First-principles data

At the r2SCAN+rVV10 level, the band of the symmetric In-C stretch of CH3 bonded to In (one mode per cell) at the reacting site after the step Hf-O-H* + InMe3 → Hf-O-InMe2* + CH4 (earlier: HfCl4 binds at O-H and loses Cl as HCl, then H2O replaces the grafted group's Cl with OH, releasing HCl (three times)) on OH-terminated α-cristobalite SiO2(101) with 4.9 single Si-OH groups per nm² (1.6 nm² surface cell) (remark: the product may have lower forms) shows a mean length of the stretching bonds of 2.140 Å and a Cartesian force constant between the bond's two atoms (along the bond) of 10.4 eV/Å².